Calculated properties

Rb2NaAsF6 (space group Fm-3m) | DFT-PBEsol | cell length a 8.648 Å
Co1 O2 Rb5 Te1 (space group P4/mmm), Ca(Rb) (10-fold site), 1 of 20 replaced | DFT-r2SCAN | cell length a 5.724 Å | c lattice constant 8.939 Å | average nearest-neighbor distance at the 2-coordinate dopant site 2.242 Å | relative change in volume per atom -1.135 %
epsilon-InSe, Pb(Se) (site 1 of 2), 25% Pb-doped | r²SCAN+rVV10 | cell length a 3.940 Å | c lattice constant 17.95 Å | average nearest-neighbor distance at the 3-coordinate dopant site 3.132 Å | relative change in volume per atom 2.473 %
Ca1 Ge1 Te2 (space group Pm), Al(Ge), 1 of 8 replaced | DFT-r2SCAN | cell length a 4.527 Å | lattice constant b 4.344 Å | c lattice constant 6.356 Å | average nearest-neighbor distance at the 3-coordinate dopant site 2.738 Å | relative change in volume per atom -0.078 %
CaNi3CuB (space group P6/mmm) | DFT-r2SCAN | cell length a 5.054 Å | c lattice constant 6.769 Å
Pt1 Se10 Sn2 V2 (space group Cm) | r²SCAN+rVV10 | cell length a 13.27 Å | lattice constant b 3.674 Å | c lattice constant 14.28 Å | D_calc 6.346 g cm⁻³ | average nearest-neighbor distance 2.544 Å | conventional unit cell angle β 95.75 °
ScAu3O6 (space group P-1), P substituting for O (site 2 of 3), 5.56% P | DFT-r2SCAN | cell length a 4.353 Å | lattice constant b 5.829 Å | c lattice constant 5.883 Å | average nearest-neighbor distance at the 3-coordinate dopant site 2.044 Å | relative change in volume per atom 2.716 %
B1 Fe2 Rh6 (space group Fm-3m), C(B), 1 of 4 replaced | DFT-PBEsol | cell length a 7.726 Å | average nearest-neighbor distance at the 6-coordinate dopant site 1.977 Å | relative change in volume per atom -0.178 %
chalcopyrite CuAlS₂ (space group I-42d), Se(Cu), 1 of 8 replaced | DFT-r2SCAN | cell length a 5.375 Å | c lattice constant 10.41 Å | average nearest-neighbor distance at the 4-coordinate dopant site 2.569 Å | relative change in volume per atom 2.381 %
Bi4 O12 Si3 (space group I-43d) | DFT-r2SCAN | cell length a 10.31 Å [measured: a = 10.3 Å (eulytite, neutron diffraction)]
y-Y₂Si₂O₇, Cr(Si) (site 2 of 2), 1 of 8 replaced | DFT-HSE06 | cell length a 5.090 Å | lattice constant b 8.054 Å | c lattice constant 7.375 Å | average nearest-neighbor distance at the 4-coordinate dopant site 1.746 Å | relative change in volume per atom 0.769 %
Cd3 S2 Se4 Zn3 (space group Cm), Al(Zn) (site 2 of 3), 1 of 9 replaced | DFT-r2SCAN | cell length a 15.27 Å | lattice constant b 4.107 Å | c lattice constant 9.872 Å | average nearest-neighbor distance at the 4-coordinate dopant site 2.422 Å | relative change in volume per atom 1.271 %
La2AuCu4Si3 (space group C222), Ga substituting for Si (5-fold site), 1 in 9 | DFT-r2SCAN | cell length a 5.993 Å | lattice constant b 5.991 Å | c lattice constant 9.905 Å | average nearest-neighbor distance at the 5-coordinate dopant site 2.523 Å | relative change in volume per atom 0.656 %
Al1 Ba3 O9 Sb2 (space group P-3m1) | DFT-r2SCAN | cell length a 5.750 Å | c lattice constant 7.064 Å
TaTe4 (space group C2/c), Rh substituting for Ta, 1 in 6 | DFT-PBEsol | cell length a 9.282 Å | lattice constant b 9.191 Å | c lattice constant 6.801 Å | average nearest-neighbor distance at the 8-coordinate dopant site 2.794 Å | relative change in volume per atom 0.620 %
Y2Pt (space group Pnma), Ag substituting for Pt, 1 in 8 | DFT-r2SCAN | cell length a 7.148 Å | lattice constant b 4.823 Å | c lattice constant 8.844 Å | average nearest-neighbor distance at the 7-coordinate dopant site 3.046 Å | relative change in volume per atom 0.915 %
YVO4 (space group I41/amd), P substituting for V, 1 in 6 | DFT-r2SCAN | cell length a 7.097 Å | c lattice constant 6.252 Å | average nearest-neighbor distance at the 4-coordinate dopant site 1.549 Å | relative change in volume per atom -1.621 %
Pb2Sn3HgS6 (space group P1), Bi substituting for Sn (site 2 of 3), 1 in 9 | DFT-PBEsol | cell length a 4.073 Å | lattice constant b 8.175 Å | c lattice constant 9.177 Å | average nearest-neighbor distance at the 6-coordinate dopant site 2.827 Å | relative change in volume per atom -0.252 %
Hf2 Ni1 P1 (space group P2₁/m) | DFT-r2SCAN | cell length a 5.157 Å | lattice constant b 3.572 Å | c lattice constant 7.407 Å | D_calc 11.53 g cm⁻³ | average nearest-neighbor distance 2.473 Å | avg. distance from P to its 2 NNs 2.286 Å
Al4 Zr5 (space group P6₃/mcm), In(Al) (13-fold site), 1 of 16 replaced | DFT-r2SCAN | cell length a 8.462 Å | c lattice constant 5.809 Å | average nearest-neighbor distance at the 13-coordinate dopant site 3.191 Å | relative change in volume per atom 0.953 %
Ag3 Ba2 Mg1 Sn4 (space group C222), Al(Sn) (site 1 of 3), 1 of 12 replaced | DFT-r2SCAN | cell length a 6.699 Å | lattice constant b 6.691 Å | c lattice constant 12.05 Å | average nearest-neighbor distance at the 4-coordinate dopant site 2.748 Å | relative change in volume per atom -1.050 %
2H-WTe₂, Bi(Te), 1 of 16 replaced | r²SCAN+rVV10 | cell length a 3.539 Å | c lattice constant 14.32 Å | average nearest-neighbor distance at the 3-coordinate dopant site 2.863 Å | relative change in volume per atom 0.194 %
In5 Rh1 Sc1 (space group P4/mmm), Nb(Sc), 1 of 4 replaced | DFT-r2SCAN | cell length a 4.559 Å | c lattice constant 7.251 Å | average nearest-neighbor distance at the 12-coordinate dopant site 3.139 Å | relative change in volume per atom -1.169 %
Al1 As2 Ga5 Sb4 (space group Pmm2), Bi(Sb) (site 4 of 4), 1 of 8 replaced | DFT-r2SCAN | cell length a 4.252 Å | lattice constant b 4.253 Å | c lattice constant 17.95 Å | average nearest-neighbor distance at the 4-coordinate dopant site 2.698 Å | relative change in volume per atom 0.797 %